Computed values

Calculations on orthorhombic Pd2Pt6In [Imm2, No. 44] (+0.75% (100) biaxial strain) with DFT-r2SCAN yield an electronic density of states near the Fermi level (within about 0.2 eV) of 0.973 states/eV per atom, an E(ε) − E(0) of 1.015 meV atom⁻¹ and an average in-plane stress (tensile positive) of 1.259 GPa.